Computed values

DFT (LDA) predicts that Mo4FeSe8 [F-43m] has a D(E) averaged from about 0.4 eV below to about 0.4 eV above EF of 0.751 states/eV per atom, a spin polarisation near the Fermi level of -16.50 % and a largest on-site spin moment of 3.062 μB.

DFT (LDA) predicts that CrTiVN3 [P-3m1, trigonal] has a D(E) averaged from about 0.4 eV below to about 0.4 eV above EF of 0.926 states/eV per atom and a largest on-site spin moment of 0.000 μB.

DFT-PBEsol gives MnFe2Pt4Ni5 [Pmmm, orthorhombic] (-1% strain applied along the [100] axis) a D(E) averaged from about 0.4 eV below to about 0.4 eV above EF of 0.878 states/eV per atom, a spin polarisation near the Fermi level of -30.98 %, a largest on-site spin moment of 3.396 μB, a strain energy per atom of 0.732 meV atom⁻¹ and a uniaxial stress (+ tensile, − compressive) of -1.851 GPa.

r²SCAN+D3(BJ) predicts that NbMo3Se8 [Pmm2, orthorhombic] (remark: doubtful) has a D(E) averaged from about 0.4 eV below to about 0.4 eV above EF of 0.256 states/eV per atom.

DFT-r2SCAN gives WMo3N2 [C2/m, monoclinic] (ε_biax = +2% in the (010) plane) a D(E) averaged from about 0.4 eV below to about 0.4 eV above EF of 0.552 states/eV per atom, a strain energy per atom of 15.79 meV atom⁻¹ and a mean in-plane stress (negative in compression) of 10.33 GPa.

DFT (LDA) predicts that Mo7CrN8 [Pmm2] (+1.2% biaxial strain in the (001) plane) has a D(E) averaged from about 0.4 eV below to about 0.4 eV above EF of 0.481 states/eV per atom.

DFT-r2SCAN gives Cu3Al [P-3m1, trigonal] a D(E) averaged from about 0.4 eV below to about 0.4 eV above EF of 0.291 states/eV per atom.

r²SCAN+rVV10 predicts that W2V2S7Se [Pm, monoclinic] has a D(E) averaged from about 0.4 eV below to about 0.4 eV above EF of 0.418 states/eV per atom.

PW91 gives Co3NiSi8 [R-3m, rhombohedral] (ε_biax = +1% in the (0001) plane) a D(E) averaged from about 0.4 eV below to about 0.4 eV above EF of 0.287 states/eV per atom.

DFT-PBE gives perovskite SrVO3 (non-spin-polarized) a D(E) averaged from about 0.4 eV below to about 0.4 eV above EF of 0.340 states/eV per atom.

DFT-PBEsol gives W2Mo2BP [P21] (+0.5% uniaxial strain along [100]) a D(E) averaged from about 0.4 eV below to about 0.4 eV above EF of 0.543 states/eV per atom, a strain energy per atom of 0.372 meV atom⁻¹ and a uniaxial stress (+ tensile, − compressive) of 1.809 GPa.

DFT-PBEsol gives Nb4C3Hf [P63/mmc, hexagonal] (ε_biax = +3% in the (0001) plane) a D(E) averaged from about 0.4 eV below to about 0.4 eV above EF of 0.636 states/eV per atom, a strain energy per atom of 33.33 meV atom⁻¹ and a mean in-plane stress (negative in compression) of 13.18 GPa.

WC gives LiCuTi4S8 [F-43m, cubic] (remark: doubtful) a D(E) averaged from about 0.4 eV below to about 0.4 eV above EF of 0.486 states/eV per atom.

DFT (LDA) predicts that MoWTi2O8 [Cm, monoclinic] has a D(E) averaged from about 0.4 eV below to about 0.4 eV above EF of 0.228 states/eV per atom.

DFT-PBEsol gives Cu12Sn3Sb [Pmm2, orthorhombic] a D(E) averaged from about 0.4 eV below to about 0.4 eV above EF of 0.241 states/eV per atom.

LAK gives CrTi4NbN6 [P-3m1, trigonal] a D(E) averaged from about 0.4 eV below to about 0.4 eV above EF of 0.375 states/eV per atom, a spin polarisation near the Fermi level of -1.90 % and a largest on-site spin moment of 2.541 μB.